hybrid DFT (HSE06) gives Hg substituting for In (6-fold site) in Sr2In (space group P31m) (1 in 9) (remark: doubtful: it relaxed to a cell whose proportions differ from the given one's by over 8%) a DOS within ~0.4 eV of E_F of 0.753 states/eV per atom. hybrid DFT (HSE06) gives Cr substituting for Al in chalcopyrite AgAlTe2 (on 1 of 10 sublattice sites) a theoretical maximum bandgap in the neighbourhood of the Fermi energy of 1.211 eV, a total magnetic moment per cell of 3 μB and a largest single-site spin moment (m_max) of 3.623 μB. Experimentally, undoped AgAlTe2 (chalcopyrite, I-42d) has a band gap of 2.27 eV (direct). hybrid DFT (HSE06) gives In substituting for Pb (next to 6 Se) in ordered PbSe0.4Te0.6 (space group C2/m) (on 1 of 15 sublattice sites) a theoretical maximum bandgap in the neighbourhood of the Fermi energy of 0.435 eV and a theoretical electronic gap between occupied and empty levels of 0.000 eV. DFT (LDA) gives KMg3CdP3 (space group Pmm2) (remark: doubtful) a directionally averaged hole effective mass (harmonic mean) of 0.534 mₑ. SCAN+rVV10 predicts that the CdSnSb2 (110) surface (space group I-42d) (d_slab = 13.8 Å) has a CBM depth below vacuum of 4.5 eV. DFT (r2SCAN) gives NiAg2Cu4 (space group I4mm) an a-axis lattice constant of 2.791 angstrom and a lattice parameter c of 23.27 angstrom. hybrid DFT (HSE06) predicts that a neutral C-site vacancy (site 1 of 4) in SnSi6C4Ge3 (space group Cm) (42-atom supercell) (remark: doubtful: a label or description may not fit the structure that was computed) has a DOS within ~0.4 eV of E_F of 0.142 states/eV per atom. MVS gives VFePt2 (space group Pmmn) (remark: doubtful) a DOS within ~0.2 eV of E_F of 0.514 states/eV per atom, a spin polarization P close to the Fermi level of -15.89 % and a largest single-site spin moment (m_max) of 3.030 μB. DFT (r2SCAN) predicts that Te substituting for B in Ni2B (space group I4/mcm) (on 1 of 8 sublattice sites) has a DOS within ~0.4 eV of E_F of 0.572 states/eV per atom. hybrid DFT (HSE06) predicts that Na2MnBr2Cl2 (space group Pmm2) has a Voigt–Reuss–Hill shear modulus of 10.24 GPa, a Young's modulus (Voigt–Reuss–Hill average) of 25.61 GPa, a largest single-site spin moment (m_max) of 4.647 μB, a polycrystalline Poisson's ratio ν (Hill average) of 0.251, a v_L (polycrystal) of 3.260 km/s and a speed of sound (shear waves, polycrystal) of 1.881 km/s. hybrid DFT (HSE06) gives a neutral V-on-Rh antisite (site 3 of 3) in V3Rh5 (space group Amm2) (32-atom cell, Rh-rich) (remark: doubtful: it includes the strain energy of another functional's geometry) an E_form of 2.1 eV. HISS+SOC gives the MgBiO3 (11-20) surface (space group R-3) (d_slab = 11.1 Å) a theoretical lowest direct bandgap of 3.018 eV. MS-B86bl predicts that the (001) surface of GdRuO4 (space group P21/c) (10.8 Å film) (remark: not the ground state; doubtful: it includes the strain energy of another functional's geometry) has a specific surface energy of 0.6 J/m^2. DFT (r2SCAN) predicts that a neutral Y-site vacancy (next to 3 As and 3 Te) in Y8SbAs3Te4 (space group R-3m) (32-atom supercell) has an average outward relaxation of the first-neighbor shell around the defect of 0.024 angstrom and a largest displacement magnitude among host-lattice atoms of 0.087 angstrom. HSE03 predicts that the (100) surface of Hf2Ga2Al (space group Fdd2) (9.3 Å film) has a work function φ of 4.0 eV. DFT (r2SCAN) predicts that RhNiSi3Ge (space group Pm) has a formation energy from the elements of -0.4 eV per atom.